A chlorine interstitial defect in GeAsSe (space group Pnna) (with the pure elements as reservoirs) was studied in HSE06 hybrid DFT (remark: a lower state may be missing; not checked against measurements), where its formation energy (EF = Eg/2) equals 0.61 eV, its stable charge state q at midgap EF equals 1 e, its E_form at the VBM (q = +1) equals -0.54 eV and its E_form at the VBM (q = -1) equals 2.31 eV.
A lithium-on-aluminum substitution in CuAu-I Ga0.5Al0.5As (an ordered alloy, with the pure elements as reservoirs) was studied in rev-vdW-DF2 with HSE06 band edges (remark: not checked against measurements), where its formation energy (EF = Eg/2) equals 1.02 eV and its stable charge state q at midgap EF equals -2 e.
Within HSE06 hybrid DFT, a tin-on-tellurium substitution in zinc-blende cadmium(II) telluride (space group F-43m) (with the pure elements as reservoirs) (remark: not checked against measurements) is found to have a formation energy (EF = Eg/2) of 3.21 eV, a stable charge state q at midgap EF of 0.00 e, an E_form at the VBM (q = +4) of 1.87 eV, an E_form at the VBM (q = +2) of 2.09 eV, an E_form at the VBM (q = 0) of 3.21 eV and an E_form at the VBM (q = -1) of 4.15 eV.
A lithium-on-silicon substitution in alpha-trisilicon tetranitride (on the 6c site with 4 N neighbours at a mean 1.74 Å, with the pure elements as reservoirs) was studied in rev-vdW-DF2 with HSE06 band edges (remark: an unsure finite-size correction; not checked against measurements), where its formation energy (EF = Eg/2) equals 3.71 eV and its stable charge state q at midgap EF equals -3 e.
Within rev-vdW-DF2 with HSE06 band edges, Ru on Al's site in wurtzite AlN (space group P63mc) (with the pure elements as reservoirs) (remark: not checked against measurements) is found to have a formation energy (EF = Eg/2) of 6.73 eV and a stable charge state q at midgap EF of 1 e.
A hydrogen-on-oxygen substitution in cassiterite (tin(IV) oxide) (with the pure elements as reservoirs) was studied in HSE06 hybrid DFT (remark: not checked against measurements), where its formation energy (EF = Eg/2) equals 2.51 eV, its stable charge state q at midgap EF equals 1 e and its E_form at the VBM (q = +1) equals 1.08 eV.
Within r²SCAN with HSE06 band edges, an aluminum-on-zirconium substitution in ferroelectric orthorhombic zirconium oxide (with the pure elements as reservoirs) (remark: not checked against measurements) is found to have a formation energy (EF = Eg/2) of 3.47 eV and a stable charge state q at midgap EF of -1 e.
An arsenic interstitial defect in ceria (cerium(IV) oxide) (space group Fm-3m) (with the pure elements as reservoirs) was studied in r²SCAN with HSE06 band edges (remark: a lower state may be missing; not checked against measurements), where its formation energy (EF = Eg/2) equals 2.39 eV and its stable charge state q at midgap EF equals 3 e.
A phosphorus interstitial defect in ordered Hf0.5Zr0.5O2 (space group Cmmm) (with the pure elements as reservoirs) was studied in r²SCAN with HSE06 band edges (remark: a lower state may be missing; not checked against measurements), where its formation energy (EF = Eg/2) equals 1.39 eV and its stable charge state q at midgap EF equals 3 e.
Within HSE06 hybrid DFT, a sodium interstitial defect in α-tellurium(IV) oxide (space group P41212) (with the pure elements as reservoirs) (remark: a lower state may be missing; not checked against measurements) is found to have a formation energy (EF = Eg/2) of -0.70 eV, a stable charge state q at midgap EF of 1 e and an E_form at the VBM (q = +1) of -2.80 eV.
Within HSE06 hybrid DFT, a tantalum-on-aluminum substitution in YAG (yttrium aluminium garnet) (on the 16a site with 6 O neighbours at a mean 1.92 Å, with the pure elements as reservoirs) (remark: a hybrid suits this metal reservoir poorly; not checked against measurements) is found to have a formation energy (EF = Eg/2) of 0.31 eV, a stable charge state q at midgap EF of 2 e, an E_form at the VBM (q = +2) of -5.98 eV, an E_form at the VBM (q = +1) of -1.35 eV, an E_form at the VBM (q = 0) of 4.19 eV and an E_form at the VBM (q = -1) of 10.02 eV.
An iron-on-gallium substitution in ordered Ga0.125Al0.875N (space group Cm) (an ordered alloy, with the pure elements as reservoirs) was studied in r²SCAN with HSE06 band edges (remark: not checked against measurements), where its formation energy (EF = Eg/2) equals 1.60 eV and its stable charge state q at midgap EF equals 0.00 e.
Within r²SCAN with HSE06 band edges, H on O's site in cubic Sc2O3 (space group Ia-3) (with the pure elements as reservoirs) (remark: not checked against measurements) is found to have a formation energy (EF = Eg/2) of 4.18 eV and a stable charge state q at midgap EF of 1 e.
Within HSE06 hybrid DFT, a copper-on-bismuth substitution in rhombohedral dibismuth tritelluride (space group R-3m) (with the pure elements as reservoirs) (remark: not checked against measurements) is found to have a formation energy (EF = Eg/2) of 0.62 eV, a stable charge state q at midgap EF of -2 e and an E_form at the VBM (q = -2) of 1.45 eV.
Within r²SCAN with HSE06 band edges, a nitrogen interstitial defect in zinc-blende aluminum monophosphide (space group F-43m) (with the pure elements as reservoirs) (remark: a lower state may be missing; not checked against measurements) is found to have a formation energy (EF = Eg/2) of 1.67 eV and a stable charge state q at midgap EF of 0.00 e.
Within r²SCAN with HSE06 band edges, an arsenic-on-dysprosium substitution in dysprosium(III) oxide (Dy2O3) (space group Ia-3) (on the 8a site with 6 O neighbours at a mean 2.28 Å, with the pure elements as reservoirs) (remark: the guest's 4f shell is frozen; not checked against measurements) is found to have a formation energy (EF = Eg/2) of 7.48 eV and a stable charge state q at midgap EF of 0.00 e.
A nitrogen interstitial defect in carbon (C) (space group Fd-3m) (with the pure elements as reservoirs) was studied in r²SCAN with HSE06 band edges (remark: a lower state may be missing; not checked against measurements), where its formation energy (EF = Eg/2) equals 9.90 eV and its stable charge state q at midgap EF equals 0.00 e.
An indium-on-beryllium substitution in wurtzite beryllium monoxide (space group P63mc) (with the pure elements as reservoirs) was studied in HSE06 hybrid DFT (remark: not checked against measurements), where its formation energy (EF = Eg/2) equals 7.32 eV, its stable charge state q at midgap EF equals 1 e, its E_form at the VBM (q = +1) equals 2.54 eV, its E_form at the VBM (q = 0) equals 8.92 eV, its E_form at the VBM (q = -1) equals 15.59 eV and its E_form at the VBM (q = -3) equals 33.50 eV.
Within rev-vdW-DF2 with HSE06 band edges, a ruthenium-on-silicon substitution in 4H-carborundum (on the 2b site with 4 C neighbours at a mean 1.89 Å, with the pure elements as reservoirs) (remark: not checked against measurements) is found to have a formation energy (EF = Eg/2) of 4.09 eV and a stable charge state q at midgap EF of 0.00 e.
A substitutional cobalt dopant in diamond cubic elemental silicon (space group Fd-3m) (with the pure elements as reservoirs) was studied in rev-vdW-DF2 with HSE06 band edges (remark: not checked against measurements), where its formation energy (EF = Eg/2) equals 1.69 eV and its stable charge state q at midgap EF equals 0.00 e.
Within rev-vdW-DF2 with HSE06 band edges, an argon interstitial defect in tungstenite (tungsten(IV) sulfide) (space group P63/mmc) (with the pure elements as reservoirs) (remark: a lower state may be missing; not converged with the cell's size; not checked against measurements) is found to have a formation energy (EF = Eg/2) of 3.77 eV and a stable charge state q at midgap EF of 0.00 e.
A copper-on-strontium substitution in cubic perovskite strontium titanium oxide (with the pure elements as reservoirs) was studied in HSE06 hybrid DFT (remark: not checked against measurements), where its formation energy (EF = Eg/2) equals 6.25 eV, its stable charge state q at midgap EF equals 0.00 e, its E_form at the VBM (q = +1) equals 5.24 eV, its E_form at the VBM (q = 0) equals 6.25 eV and its E_form at the VBM (q = -1) equals 8.80 eV.
A hydrogen-on-oxygen substitution in rock-salt magnesium monoxide (with the pure elements as reservoirs) was studied in r²SCAN with HSE06 band edges (remark: not checked against measurements), where its formation energy (EF = Eg/2) equals 5.03 eV and its stable charge state q at midgap EF equals 1 e.
Interstitial Si in tetragonal BaTiO3 (space group P4mm) (with the pure elements as reservoirs) was studied in r²SCAN with HSE06 band edges (remark: the perfect host is probably unstable at 0 K; a lower state may be missing; not checked against measurements), where its formation energy (EF = Eg/2) equals -1.48 eV and its stable charge state q at midgap EF equals 4 e.
Within rev-vdW-DF2 with HSE06 band edges, a manganese interstitial defect in cubic gallium monoarsenide (with the pure elements as reservoirs) (remark: a lower state may be missing; not checked against measurements) is found to have a formation energy (EF = Eg/2) of 2.17 eV and a stable charge state q at midgap EF of 2 e.
Within r²SCAN with HSE06 band edges, S on O's site in tetragonal PbTiO3 (space group P4mm) (on the 1b site with 1 Ti neighbours at a mean 1.76 Å, in the growth that favours it most, with chemical potentials relative to the elements of -0.68 eV for S and -2.04 eV for O) (remark: not checked against measurements) is found to have a formation energy (EF = Eg/2) of 1.81 eV.
An erbium-on-germanium substitution in α-germanium(II) telluride (space group R3m) (with the pure elements as reservoirs) was studied in HSE06 hybrid DFT (remark: the guest's 4f shell is frozen; not checked against measurements), where its formation energy (EF = Eg/2) equals -2.89 eV, its stable charge state q at midgap EF equals 1 e and its E_form at the VBM (q = +1) equals -3.25 eV.
Within r²SCAN with HSE06 band edges, a tungsten interstitial defect in wurtzite gallium mononitride (space group P63mc) (with the pure elements as reservoirs) (remark: a lower state may be missing; not checked against measurements) is found to have a formation energy (EF = Eg/2) of 8.37 eV and a stable charge state q at midgap EF of 2 e.
Within HSE06 hybrid DFT, interstitial Ru in bixbyite In2O3 (space group Ia-3) (with the pure elements as reservoirs) (remark: a lower state may be missing; a hybrid suits this metal reservoir poorly; not checked against measurements) is found to have a formation energy (EF = Eg/2) of 0.90 eV, a stable charge state q at midgap EF of 3 e, an E_form at the VBM (q = +4) of -3.81 eV, an E_form at the VBM (q = +3) of -3.01 eV and an E_form at the VBM (q = +2) of -1.46 eV.
Within r²SCAN with HSE06 band edges, a tantalum-on-lanthanum substitution in A-lanthanum(III) oxide (with the pure elements as reservoirs) (remark: not checked against measurements) is found to have a formation energy (EF = Eg/2) of 1.08 eV and a stable charge state q at midgap EF of 2 e.
Within HSE06 hybrid DFT, a molybdenum-on-aluminum substitution in alpha-aluminium oxide (with the pure elements as reservoirs) (remark: a hybrid suits this metal reservoir poorly; not checked against measurements) is found to have a formation energy (EF = Eg/2) of 5.14 eV, a stable charge state q at midgap EF of 0.00 e, an E_form at the VBM (q = +3) of -1.94 eV, an E_form at the VBM (q = +2) of -0.53 eV, an E_form at the VBM (q = +1) of 1.71 eV and an E_form at the VBM (q = 0) of 5.14 eV.
Zr on As's site in As2Se3 (space group C2/m) (on the 4i site with 6 Se neighbours at a mean 2.68 Å, with the pure elements as reservoirs) was studied in r²SCAN+rVV10 with HSE06 band edges (remark: not checked against measurements), where its formation energy (EF = Eg/2) equals -3.94 eV and its stable charge state q at midgap EF equals 1 e.